First-principles data

We ran DFT-PBE on 4H-carborundum (biaxial ε_∥ = +2.4%, (0001) plane) and found that its lowest optical-branch frequency at the BZ center (negative for an imaginary mode) is 190.4 cm-1 and its ε_∞ (isotropic average) is 7.229. In the lab, unstrained SiC (4H, P63mc) shows an electronic permittivity of 6.56 (in the basal plane).

When half-Heusler TiCoAs (F-43m, cubic) ([001]–[110] shear strain: +1.5%) is calculated with PET-OMAD-S (machine-learned potential), the lowest optical-branch frequency at the BZ center (negative for an imaginary mode) is 241.7 cm-1.

When L10 PdZn (P4/mmm, tetragonal) is calculated with DFT-PBEsol, the lowest optical-branch frequency at the BZ center (negative for an imaginary mode) is 179.2 cm-1.

When anatase TiO2 (I41/amd) (-1% biaxial strain in the (001) plane) is calculated with r2SCAN+D3(BJ), the lowest optical-branch frequency at the BZ center (negative for an imaginary mode) is 158.2 cm-1, the ε_∞ (isotropic average) is 5.974, the long-wavelength refractive index n_∞ averaged over polarisation directions is 2.444 and the birefringence (n_e − n_o) is -0.103. In experiments on unstrained TiO2 (anatase, I41/amd), the electronic permittivity is 6.25 (single crystal, from square of refractive index), the refractive index is 2.55 (in air) and the size of the birefringence is 0.073 (at 589 nm).

When TiGe (P63/mmc, hexagonal) is calculated with DFT-r2SCAN, the lowest optical-branch frequency at the BZ center (negative for an imaginary mode) is 160.6 cm-1.

When AlB5P6 (P-62m, hexagonal) is calculated with rVV10, the lowest optical-branch frequency at the BZ center (negative for an imaginary mode) is -118.3 cm-1.

When a sheet of Bi2Te3 (+0.5% biaxial strain in its plane) is calculated with DFT-PBEsol, the lowest optical-branch frequency at the BZ center (negative for an imaginary mode) is 36.60 cm-1.

We ran SevenNet-l3i5+D3(BJ) (machine-learned potential) on ScInN2 (P4/mmm) (-3% uniaxial strain along [110]) and found that its lowest optical-branch frequency at the BZ center (negative for an imaginary mode) is 143.9 cm-1.

When cubic KSF (Fm-3m, cubic) (biaxial ε_∥ = +1%, (001) plane) is calculated with DFT-PBE, the lowest optical-branch frequency at the BZ center (negative for an imaginary mode) is 10.98 cm-1, the ε_∞ (isotropic average) is 1.844, the long-wavelength refractive index n_∞ averaged over polarisation directions is 1.358 and the birefringence (n_e − n_o) is -0.001. In experiments on unstrained K2SiF6 (I1_1 type, Fm-3m), the refractive index is 1.3391 (at 589 nm).

We ran PET-OMat-S (machine-learned potential) on BiPCr2O6 (R3) (remark: not the ground state) and found that its lowest optical-branch frequency at the BZ center (negative for an imaginary mode) is 113.1 cm-1.

When an isolated sheet of boron antimonide (BSb) is calculated with DFT-PBE, the lowest optical-branch frequency at the BZ center (negative for an imaginary mode) is 89.75 cm-1.

We ran GFN1-xTB (tight binding) on lonsdaleite germanium and found that its lowest optical-branch frequency at the BZ center (negative for an imaginary mode) is 48.31 cm-1.